Calculated properties

r2SCAN with hybrid band edges run on 4H-SiC channel with a Si0.9Zr0.1O2 dielectric (remark: a learned potential made the glass; this method failed a lab check: barrier for electrons) finished: electron barrier = 2.70 eV
r2SCAN+rVV10 run on BaTiO3(110) (P4mm) grown on B(11-20) (R-3m), fit 2 finished: work of separation = 2.14 J/m², shortest distance across = 1.41 Å, interface dipole = -1.03 eV